First-principles data

HSE06 on r²SCAN geometries gives an O atom (bonded to 2 In, 1 Ga and 1 Zn; 2.94 Å from the defect) at an O vacancy (charge 0; the missing O was bonded to 2 In and 1 Zn; nearest metals In at 1.8 Å, Zn at 2.2 Å, In at 2.5 Å, Ga at 3.3 Å and In at 3.6 Å) in low-density amorphous InGaZnO$_{4}$ (4.75 g/cm³) (remark: such values missed their lab check; a learned potential made the glass; includes a lasting rearrangement of the glass) a C_Q(¹⁷O) of 3.37 MHz.

transition-state theory on optB88-vdW//r²SCAN+rVV10 (no better than guessing on published processes) predicts that the initial uptake of tetrakis(dimethylamido)zirconium after the inhibitor (dimethylamino)trimethylsilane (100 Pa; a layer with a one-molecule gap in each cell wherever it stays) on clean Cu(111) vs. hydroxylated m-ZrO$_{2}$($\bar{1}$11) with 4.5 bridging OH/nm² (precursor at 10 Pa) (remark: r2SCAN+rVV10 missed its lab check on sticking probabilities; first steps on ideal surfaces, not a film's selectivity; this approach missed its lab check on selectivity) has a log10 of the ratio of the uptake rate on Cu(111) to that on ZrO$_{2}$ at 150 °C of 2.9.

r²SCAN ΔSCF on HSE06 geometries gives an Al atom (bonded to 1 O at 1.78 Å and 3 N at 1.84 to 1.95 Å; 0.8 Å into the amorphous Si3N4 from the interface) in a stack of bilayer of a-Al$_{2}$O$_{3}$ on top of a-Si$_{3}$N$_{4}$ (remark: atoms' shifts narrowly missed their lab check; one small model of the interface; the frozen core made Al's shifts 12% off in test molecules; the band offset between the layers probably has the wrong sign) an Al 2p binding energy shift relative to the average inside the amorphous Al$_{2}$O$_{3}$ of -0.82 eV.

r²SCAN-D4//ωB97X-D3(BJ) gives the gas-phase dissociative electron attachment e⁻ + AlH3(NMe3) → AlH3⁻ + NMe3 (remark: not checked against measurements) a thermodynamic threshold (T = 0 K) of 0.84 eV.

LC-ωPBE-D3(BJ)/SMD//B3LYP-D4 predicts that the aqueous reaction in which H$_{2}$O$_{2}$ oxidizes the germanium cluster model GeH(GeH$_{3}$)$_{2}$-H at its Ge–H bond (1 further explicit water, etchant at 1 mol/L, one-step oxidation) (remark: this method missed its lab check; B3LYP-D4 and ωB97M-V disagree, so the saddle may be misplaced; ωB97M-V's barriers for Ge and SiGe are far above those from measured etch rates) has an effective activation Gibbs energy at 25 °C (maximum rise above the lowest preceding minimum, reactants included) of 187.6 kJ mol⁻¹ and a log10(k$_{Eyring}$/s⁻¹) per bond at 25 °C with 1 mol/L etchant of -20.1.

r²SCAN+rVV10 predicts that wurtzite AlN with In on 12.5% of the cation sites and Gd on 12.5% of the cation sites (stress-free, one quasi-random Al36In6Gd6N48 cell, single domain) (remark: this method missed its lab check) has a d33 of 8.1 pm/V, a d31 of -3.6 pm/V, a d15 of -4.7 pm/V and a thin-film piezoelectric coefficient d33,f along c, substrate-clamped of 5.35 pm/V.

r²SCAN with spin–orbit coupling predicts that Ca$_{2}$Ir$_{2}$Si (calcium iridium silicide) [C2/c, no. 15] (r2SCAN structure, axes b < c < a) has a product of bulk resistivity and electron mean free path ρ$_{0λ}$ (constant λ, conductivity averaged over directions) of 44.3 ×10⁻¹⁶ Ω m².

PBEsol predicts that the Rh adatom on a MnP-type RhSi(101) surface terminated by both Rh and Si atoms (top atoms shifted to the lowest form found in the cut's own cell) (remark: not checked against measurements) has an effective energy of formation at 300 °C with respect to the bulk stoichiometric crystal of 1.23 eV.

PBEsol on r²SCAN+rVV10 geometries gives an unsupported 6-cation-layer (100) slab cleaved from ferroelectric o-ZrO$_{2}$ (Pca21) (polar axis c, with 1 H2O taken up on each face per 26 Å² cell) (remark: the same calculation in r2SCAN+rVV10 missed its lab check) a surface energy σ (mean of both faces, relative to the crystal and free H2O at 0 K) of 0.33 J/m2 and an adsorption energy per H$_{2}$O relative to the bare film (negative if favorable) of -1.818 eV.

PBEsol gives substitutional C (C_Ta) in the off-centre configuration in TaSi$_{2}$ (tantalum silicide) [P6$_{2}$22, no. 180] (remark: not checked against measurements) a formation energy relative to the most stable C site in the extreme Ta-rich limit, where a native defect has zero formation energy of 4.39 eV, a formation energy relative to the most stable C site in the extreme Si-rich limit, where a native defect has zero formation energy of 0.00 eV and a formation energy relative to the most stable C site, at the midpoint of the chemical potential range of 1.28 eV.

r²SCAN-D4//ωB97X-D3(BJ) predicts that the gas-phase dissociative electron attachment e⁻ + GaH2(OMe) → GaH2 + OCH3⁻ (remark: not checked against measurements) has a thermodynamic threshold (T = 0 K) of 2.41 eV.

r²SCAN on HSE06 geometries predicts that the complex formed by a hydrogen interstitial and an aluminum vacancy defect in corundum (Al$_{2}$O$_{3}$) (charge -1, spin 1/2, about C1 symmetry, nucleus: O with 4 Al at 1.86 to 2.08 Å, 2.29 Å from the atom with the most spin) (remark: in a test radical the isotropic part was over 25% off the all-electron value) has an isotropic hyperfine interaction with the oxygen-17 nucleus of -37.5 MHz and an anisotropic part b of the ¹⁷O hyperfine interaction (A∥ = a$_{iso}$ + 2b) of -25.3 MHz.

rev-vdW-DF2//r²SCAN+rVV10 gives the reaction 1/2 S2(g) → S(surface) on Cu(110) + 11.2 S/nm² (adsorbed on the bare surface) (0.72 nm² cell) (remark: r2SCAN+rVV10 missed its lab check; a rebuilt layer, which a real surface needn't reach) a coverage-averaged reaction energy, 0 → this coverage of -1.75 eV and a ΔE$_{r}$ averaged over the coverage interval starting at 8.4 nm⁻² and ending at this coverage of -0.91 eV.

r2SCAN predicts that Zr on Si's site in TiSi2 [Fddd] (with a the shortest axis and c the longest) has a defect relaxation volume (192-site supercell) of 12.9 Å^3, a nearest defect atom–Ti distance of 2.68 Å and a net atomic charge of the Zr defect atom from Bader analysis of 1.01 e.

ωB97M-V/SMD//B3LYP-D4 predicts that W–O bond cleavage in WO$_{2}$(OH)-OWO$_{2}$OH (a cluster model of WO$_{3}$) by NH$_{3}$ in aqueous solution (3 further explicit waters, etchant at 1 mol/L, a path on which the metal first binds the new group) (remark: this method missed its lab check; includes the metal's uptake of water; the metal may hold too few waters; forms with a further bridge, which can be much lower, were left out) has a G$_{rel}$ of the reactant complex (RC) at 25 °C, with the infinitely separated reactants set to zero of -46.8 kJ mol⁻¹, a G(TS1) − G(separated reactants) for W–N bond formation with H transfer at 25 °C of 22.8 kJ mol⁻¹, a G$_{rel}$ of the intermediate after coordination of a new non-water ligand to the metal and before bond cleavage (25 °C, reference: separated reactants) of -50.6 kJ mol⁻¹, a Gibbs energy of the W–O cleavage transition state (TS2) at 25 °C measured from the reactants at infinite separation of 8.3 kJ mol⁻¹ and a Gibbs free energy change from the separated reactants to the product complex at 25 °C of -30.4 kJ mol⁻¹.

r²SCAN+rVV10//rev-vdW-DF2 predicts that an adlayer of cymene on Ru(0001) (1.59 nm² cell, cymene: p-cymene) (remark: not checked against measurements) has an integral adsorption energy per adsorbate at 0.6 nm⁻² (negative if bound) of -3.25 eV, an integral adsorption energy per adsorbate at 1.3 nm⁻² (negative if bound) of -3.04 eV and an integral adsorption energy per adsorbate at 1.9 nm⁻² (negative if bound) of -2.81 eV.

harmonic transition-state theory on optB88-vdW//rev-vdW-DF2 predicts that the elementary step CH$_{3}$NHCH* → CH$_{3}$NHC* + H* on the Ni-terminated (100) surface of δ-Ni$_{2}$Si (axes b < a < c) (remark: the same calculation in rev-vdW-DF2 missed its lab check on barriers) has a log10 of the forward rate constant in s⁻¹ at 200 °C of 6.9, a log10 of the forward rate constant in s⁻¹ at 300 °C of 8.2, a log10 of the forward rate constant in s⁻¹ at 400 °C of 9.1 and a log10(k$_{rev}$/s⁻¹) at 300 °C, per site at unit coverages of 11.1.

PBEsol (partly with r²SCAN force constants) + T-matrix and Boltzmann transport gives a molybdenum atom occupying an indium lattice site in InP (indium phosphide) (charge +1, 2 unpaired electrons, no free-carrier scattering) (remark: the same calculation in r2SCAN missed its lab check on dopants that give free carriers; the defect's scattering is probably a little low; leaves out scattering by the defect's spin or reorientation) a defect density threshold for 10% suppression of κ$_{ph}$ at T = 300 K of 8.1e+18 cm^-3 and a defect density threshold for 50% suppression of κ$_{ph}$ at T = 300 K of 1.3e+20 cm^-3.

HSE06 predicts that B on Si's site in Si2N2O [Cmc21] (in its lowest form at each charge) (remark: not checked against measurements) has an E(0/-) - E$_{VBM}$ of 1.06 eV, a pressure coefficient of the energy separation from the VBM up to the (0/-1) level of 13 meV/GPa and a pressure derivative of the (0/-1) level depth below the conduction-band minimum of 45 meV/GPa.

r²SCAN+rVV10 gives the band of the bend of SiH bonded to two Cl and Ge (the higher in wavenumber of 2 such; one mode per cell) at the reacting site after the step SiH2Cl2(g) → SiHCl2* + H* (at the two atoms of one dimer (bare Ge and bare Ge)) on clean Si(001)-(2×1) surface (2.4 nm² cell) (remark: not checked against measurements; this method's intensities are noisy on Si and Ge, and weak ones by twofold or more; the product may have lower forms) a surface-normal component of the infrared intensity per cell of 0.1 km/mol.

r²SCAN+rVV10 gives a shorted capacitor of wurtzite AlN (0001) between Cu(001) electrodes (8 cation planes thick, fcc Cu strained to fit the film, abrupt single-domain model, planes counted from the interface that the polarization points away from) (remark: not checked against measurements; the electrode is strained by up to 6.4%) a plane-resolved DOS at E = E$_{F}$ in cation plane no. 7 of 0.0058 per eV per cation and a plane-resolved DOS at E = E$_{F}$ in cation plane no. 8 of 0.028 per eV per cation.

CCSD(T)//ωB97X-D3(BJ) gives the electron-induced cleavage of a free Ca(OH)$_{2}$ molecule into neutral Ca(OH), the OH⁺ fragment ion and 2 outgoing electrons (remark: not checked against measurements) a thermodynamic threshold (T = 0 K) of 17.69 eV.

RPBE gives F$_{2}$ on an otherwise clean Rh(111) surface (coverage 1.01 per nm², reacted: split into 2 × F (on Rh), 1 F-F bond opened) (remark: the same calculation in r2SCAN+rVV10 missed its lab check) a reactive adsorption energy from the gas (negative if exothermic) of -4.60 eV.

scalar-relativistic MP2 gives the isolated neutral Cr–Ga diatomic system (lowest electronic state found, head-on collision, by centre-of-mass energy) (remark: not checked against measurements) an internuclear separation at closest approach for E = 3000 eV of 0.3742 Å.

LC-ωPBE-D3(BJ)/SMD//B3LYP-D4 predicts that the aqueous reaction of H$_{3}$PO$_{4}$ with Si(NHSiH$_{3}$)$_{2}$(NH$_{2}$)–NHSiH$_{3}$ (a molecular model of silicon nitride) to cleave the Si–N linkage (3 further explicit waters, etchant at 1 mol/L, associative path) (remark: this method missed its lab check) has a G$_{rel}$ of the reactant complex (RC) at 25 °C, with the infinitely separated reactants set to zero of -16.8 kJ mol⁻¹, a ΔG‡(TS1) vs. separated reactants (Si–O formation, 25 °C) of 16.5 kJ mol⁻¹, a Gibbs free energy at 25 °C of adduct intermediate Int1 referenced to the infinitely separated reactants of -25.7 kJ mol⁻¹, a relative free energy of the second transition structure (H transfer) at 25 °C, with the sum of the isolated reactants set to zero of -27.5 kJ mol⁻¹, a Gibbs energy ΔG of the 2nd intermediate (addition complex) relative to the infinitely separated reactants at 25 °C of -26.6 kJ mol⁻¹ and a ΔG(separated reactants → Si-N cleavage TS3) at 25 °C of -10.2 kJ mol⁻¹.

r2SCAN gives a twofold-coordinated N with a dangling bond (bonded to two Si) near Si$_{3}$N$_{4}$/Al$_{0.25}$Ga$_{0.75}$N interfaces on polar Al$_{0.25}$Ga$_{0.75}$N faces (1.8 Å into the amorphous Si3N4 from interface 2, the N face, (000-1), of Al0.25Ga0.75N against Si3N4, total charge 0, reaction: among the atoms of N• + H2, a step that breaks N-H and N-H and forms N-Si, N-H and Si-H) (remark: one path at one site in one model; the products have a lower arrangement; not checked against measurements) a final-state energy on the reaction path, measured from the unreacted neutral dangling bond and isolated H$_{2}$ of -0.21 eV.

r²SCAN+rVV10 predicts that wurtzite AlN with B on 4.17% of the cation sites ((0001) film at -2% biaxial strain, one quasi-random Al46B2N48 cell) (remark: not checked against measurements) has an ε$_{⊥}$(0) relative to c at fixed strain of 7.64 and an ε$_{zz}$ (static, z ∥ c) at constant strain of 9.02.

ωB97M-V//ωB97X-D3(BJ) gives the gas-phase reaction Si(OCH3)3(CH2CH2CH3) + SiH(OSiH3)3 → SiH(OCH3)2(CH2CH2CH3) + Si(OCH3)(OSiH3)3 (second reactant: a molecular model of a hydride; surface modeled: silica) an Eckart κ(T) for the highest transition state at T = 100 °C of 1, an Eckart κ(T) for the highest transition state at T = 200 °C of 1, an Eckart κ(T) for the highest transition state at T = 300 °C of 1 and an Eckart κ(T) for the highest transition state at T = 400 °C of 1.

r²SCAN-D4//ωB97X-D3(BJ) predicts that the gas-phase dissociative ionization e⁻ + Mg(NEt2)(OH) → Mg(NEt2)⁺ (rearranged) + OH + 2 e⁻ (remark: not checked against measurements) has a thermodynamic threshold (T = 0 K) of 11.14 eV.

r2SCAN gives an In atom (bonded to 5 O at 2.08 to 2.30 Å) in amorphous In-Ga-Zn oxide (In:Ga:Zn = 1:3:2) (defect-free, quenched sample 5) (remark: such values missed their lab check, which had only other elements; a learned potential made the glass; the sign means little, as η is near 1) a C_Q(¹¹⁵In) of -272 MHz and a quadrupolar asymmetry of 0.94.

r²SCAN+rVV10 predicts that the reaction Si-H + HF → Si-F + H2 of one molecule with one Si-H bond in non-crystalline SiC hydrogenated to 42 at.% H (cell formula Si$_{40}$C$_{44}$H$_{60}$) (at one 1.49 Å bond picked for a low transition state, with the attacked Si bonded to H at 1.49, C at 1.85, C at 1.93 and C at 1.97 Å, and the leaving H to 1 Si) (remark: the glass is a bond-switching model) has a ZPE(pre-reaction complex) − ZPE(free molecule) − ZPE(empty glass) of 0.06 eV, a ZPE of the transition state minus that of the free gas and the empty glass of -0.02 eV and a ZPE of products minus ZPE of reactants (free gas and empty glass as reactants, by-product removed to the gas phase) of -0.14 eV.

CCSD(T)//ωB97X-D3(BJ) gives the ionizing collision of an electron with a free AlHFCl molecule producing AlHCl + F⁺ + 2e (remark: not checked against measurements) a thermodynamic threshold (T = 0 K) of 24.11 eV.